Simulation summary

SiF4 on unpassivated AlN(10-10), coverage 1.08 per nm², intact / ωB97M-V//r2SCAN+rVV10 (remark: not checked against measurements; at best metastable, as a reacted form is lower in r2SCAN+rVV10) / ΔE_ads (negative means binding) -0.77 eV
silicon, substitutional vanadium atom, charge -1, 2 unpaired electrons, no free-carrier scattering, 1e20 defects/cm³ / PBEsol (partly with r2SCAN force constants) + T-matrix and Boltzmann transport (remark: the same calculation in r2SCAN missed its lab check on dopants that give free carriers; leaves out scattering by the defect's spin or reorientation; from a small supercell, whose images affect the defect strongly) / reduction in lattice thermal conductivity at 300 K 48 % / thermal resistivity increment ΔW (300 K) 7.2 m K/kW
unsupported (-111) nanosheet comprising 3 cationic layers of m-HfO2 (P21/c), with 4 × (O replaced by 2 F) on each face per 44 Å² cell / r2SCAN+rVV10 (remark: not checked against measurements) / mean cation Bader charge Q_B in cation layer 1 from the surface, averaged over the upper and lower faces 2.73 e / mean cation Bader charge Q_B in cation layer 2 from the surface, averaged over the upper and lower faces 2.66 e
TiN in Fm-3m, free-standing 0.64 nm thick (100) film, 3 atomic layers, with 5.6 O atoms/nm² adsorbed in an ordered layer on the top face, 300 K, current along [001] / RPBE on rescaled r2SCAN geometries (remark: not checked against measurements; partly reconstructed from the ideal cut) / Sharvin conductance per unit width with E_F shifted by -0.2 eV 5.21 G₀/nm / Sharvin conductance per unit width with E_F shifted by -0.1 eV 5.69 G₀/nm / Sharvin conductance per unit width with E_F shifted by +0.1 eV 5.84 G₀/nm / Sharvin conductance per unit width with E_F shifted by +0.2 eV 6.16 G₀/nm
cleavage of the Si–Si bond in the Si cluster model SiH(SiH3)(OH)-SiH3 by H3PO4 in water, 3 further explicit waters, etchant at 1 mol/L, direct path with no adduct / r2SCAN-D4/SMD//B3LYP-D4 (remark: this method missed its lab check) / Gibbs free energy of activation ΔG‡ at 25 °C for the greatest climb from the reactants or any previously reached minimum 106.4 kJ/mol / log10 of the reaction rate per bond in 1/s from the Eyring equation at 25 °C with 1 M etchant -5.8
bare Mo(110), reaction [C4H9S]* + Mo(cht)(CO)3 → [C4H9S]Mo(cht)(CO)2* + CO (Mo(cht)(CO)3 = tricarbonyl(cycloheptatriene)molybdenum) at a full inhibitor layer of butanethiol (bound by BuSH → C4H9S* + ½ H2; 5.9 per nm²), less one molecule per cell,, 1.54 nm² cell / optB88-vdW//r2SCAN+rVV10 (remark: not checked against measurements; a structure isn't fully relaxed; from a constrained structure, not a true saddle) / TS energy relative to separated reactants 4.16 eV / activation barrier from the adsorbed state 5.07 eV
an interstitial O2 molecule in amorphous InGaZnO4 of low density (5.24 g/cm³), at a site beside a void where it rests at charge 0 as a triplet O2 molecule, with O bonded to no metal, and O bonded to Zn at 2.40 Å / DD-PBE0 (remark: a learned potential made the glass; not checked against measurements, and a related check on crystals missed; one site in one model) / effective two-electron correlation energy (U_eff) 0.44 eV
amorphous In-Ga-Zn-O (In:Ga:Zn = 1:4:1), Ga atom (neighbours O at 1.86, 1.89, 1.90 and 1.95 Å; nearest metal Ga at 2.90 Å; 2.39 Å from the defect) at an O vacancy holding one H (charge 0; as H on metal; the missing O was bonded to 1 In and 3 Ga; nearest metals Ga at 1.8 Å, Ga at 2.0 Å, Ga at 2.4 Å, In at 2.5 Å and Ga at 3.3 Å) / LAK on r2SCAN geometries (remark: a learned potential made the glass; this form is never the stable one in HSE06) / s-channel spin population in the atom's projector augmented-wave sphere 0.016 electrons / p-orbital spin population in the atom's PAW sphere 0.025 electrons / l = 2 spin population in the atom's PAW augmentation sphere 0.015 electrons